Simulation summary

When La3MgZn8 (space group R3m) is calculated with r2SCAN, the formation energy is -0.29 eV per atom.
When Y6Rh5Au (space group Cmmm) is calculated with r2SCAN, the formation energy is -0.87 eV per atom.
When CsFeScS3 (space group Cmcm) is calculated with r2SCAN, the formation energy is -1.54 eV per atom.
We ran r2SCAN on InAl3(BO3)4 (space group R32) and found that its formation energy is -2.78 eV per atom.